Crystal & Symmetry & Case & Method & Remark & Result \\
\hline
rhombohedral ZnCrF6(0001) slab & R-3 & terminated by a half-occupied layer of Zn over 3 F & r2SCAN+U & - & site-projected magnetic moment of the outermost Cr atoms 1.55 μ_B \\
hexagonal Ba3NiSb2O9(0001) slab & P63/mmc & terminated by a half-occupied layer of Ni over BaO3 & r2SCAN+U & - & site-projected magnetic moment of the outermost Ni atoms 1.53 μ_B \\
rhombohedral Gd2(C3H2O6)3·6H2O(0001) slab & R32 & terminated by 3 H over 3 H, 3 O and Gd & r2SCAN+rVV10 & - & site-projected magnetic moment of the outermost Gd atoms 6.90 μ_B \\
tetragonal Ti3As(001) slab & P42/n & terminated by Ti (out of TiAs) over As (out of TiAs) and Ti & r²SCAN & - & site-projected magnetic moment of the outermost Ti atoms 0.60 μ_B \\
monoclinic K4Fe2O5(100) slab & P21/c & terminated by K over O & r2SCAN+U & - & site-projected magnetic moment of the outermost Fe atoms 3.60 μ_B \\
tetragonal LaCoAsN(100) slab & P4/nmm & terminated by LaCoAsN over LaCoAsN & r²SCAN & - & site-projected magnetic moment of the outermost Co atoms 1.25 μ_B \\
orthorhombic Co2(TeO3)F2(001) slab & Pnma & terminated by Te over 2 O (out of O2F2), 2 F (out of O2F2), O and 2 Co & r2SCAN+U & - & site-projected magnetic moment of the outermost Co atoms 2.55 μ_B \\
orthorhombic Cu3SnF8(110) slab & C222 & terminated by a half-occupied layer of Cu over F & r²SCAN & - & site-projected magnetic moment of the outermost Cu atoms 0.01 μ_B \\
6H-perovskite Ba3NiIr2O9(0001) slab & - & terminated by a half-occupied layer of Ni over BaO3 & r²SCAN & - & site-projected magnetic moment of the outermost Ni atoms 1.41 μ_B; site-projected magnetic moment of the outermost Ir atoms 0.76 μ_B \\
Cu2CoSiS4 & I-42m & (101) surface, ending in half a plane of Co over S & r²SCAN & - & site-projected magnetic moment of the outermost Co atoms 2.02 μ_B \\
monoclinic CrRh2Se4(001) slab & C2/m & terminated by a half-occupied layer of Se over a half-occupied layer of Cr, a half-occupied layer of Se and Rh & r²SCAN & - & site-projected magnetic moment of the outermost Cr atoms 3.15 μ_B \\
monoclinic CaNiSi2O6(110) slab & C2/c & terminated by O (out of SiO2) over SiO (out of SiO2) and O & r2SCAN+U & - & site-projected magnetic moment of the outermost Ni atoms 1.67 μ_B \\
Pd2US4 & I41/a & (001) surface, ending in half a plane of Pd over 2 S & r²SCAN & - & site-projected magnetic moment of the outermost U atoms 0.12 μ_B \\
monoclinic Sr2CoSbO6(001) slab & C2/m & terminated by a half-occupied layer of Co over O & r2SCAN+U & - & site-projected magnetic moment of the outermost Co atoms 2.64 μ_B \\
orthorhombic LaFe2Al8(100) slab & Pbam & terminated by Al over 2 Al & r²SCAN & - & site-projected magnetic moment of the outermost Fe atoms 2.13 μ_B \\
monoclinic SrFeP2O7(001) slab & P21/c & terminated by O over Sr & r2SCAN+U & - & site-projected magnetic moment of the outermost Fe atoms 3.32 μ_B \\
hexagonal Co5Ni(10-10) slab & P-62m & terminated by 2 Co over CoNi & r²SCAN & - & site-projected magnetic moment of the outermost Co atoms 2.12 μ_B; site-projected magnetic moment of the outermost Ni atoms 0.79 μ_B \\
trigonal Ag2CrO2(10-10) slab & P-3m1 & terminated by AgO over Cr & r²SCAN & - & site-projected magnetic moment of the outermost Cr atoms 2.17 μ_B \\
orthorhombic Ag2CrTe4(010) slab & Imma & terminated by a half-occupied layer of Ag over Te & r2SCAN+rVV10 & - & site-projected magnetic moment of the outermost Cr atoms 3.09 μ_B \\
cubic Mn3AuN(110) slab & Pm-3m & terminated by a half-occupied layer of Mn over MnAuN & r²SCAN & - & site-projected magnetic moment of the outermost Mn atoms 3.61 μ_B \\
monoclinic Sr2Ag(AsO4)2(010) slab & C2/m & terminated by a half-occupied layer of O over Sr2AgAs2O4 & r²SCAN & - & site-projected magnetic moment of the outermost Ag atoms 0.00 μ_B \\
rhombohedral Ba3CaRuO6(01-12) slab & R-3c & terminated by a half-occupied layer of BaCa over O & r²SCAN & - & site-projected magnetic moment of the outermost Ru atoms 1.20 μ_B \\
hexagonal Ti5Ga3(10-11) slab & P63/mcm & terminated by Ti over Ga & r²SCAN & - & site-projected magnetic moment of the outermost Ti atoms 1.30 μ_B \\
K2CuCl4·2H2O & P42/mnm & (100) surface, ending in 2 Cl over 2 H & r²SCAN & - & site-projected magnetic moment of the outermost Cu atoms 0.65 μ_B \\
MnGa2F6 & C2/c & (11-1) surface, ending in F (out of GaF4) over Ga, GaF3 (out of GaF4) and F & r2SCAN+U & - & site-projected magnetic moment of the outermost Mn atoms 4.10 μ_B \\
orthorhombic Fe2B (iron hemiboride) & Fddd & (111) surface, terminated by Fe over 2 Fe & r²SCAN & - & site-projected magnetic moment of the outermost Fe atoms 2.79 μ_B \\
tetragonal SrMnSb2(100) slab & P4/nmm & terminated by SrMnSb2 over SrMnSb2 & r2SCAN+rVV10 & - & site-projected magnetic moment of the outermost Mn atoms 4.10 μ_B \\
BaPr2NiO5 & Immm & (011) surface, ending in half a plane of Ba over O & r2SCAN+U & 4f moments left out & site-projected magnetic moment of the outermost Ni atoms 1.60 μ_B \\
monoclinic FeSn(PO4)2(001) slab & P21/m & terminated by O over P & r2SCAN+U & - & site-projected magnetic moment of the outermost Fe atoms 3.39 μ_B \\
rhombohedral Fe3SnGe(10-11) slab & R-3m & terminated by FeGe over Sn & r²SCAN & - & site-projected magnetic moment of the outermost Fe atoms 2.90 μ_B \\
C22H18CuN10O14S4 & P-1 & (10-1) surface, ending in 2 H (out of OH2) over S, C, O (out of OH2) and C & r2SCAN+rVV10 & - & site-projected magnetic moment of the outermost Cu atoms 0.66 μ_B \\
MnP-type iron(III) phosphide(001) slab & Pnma & terminated by P over Fe & r²SCAN & - & site-projected magnetic moment of the outermost Fe atoms 2.17 μ_B \\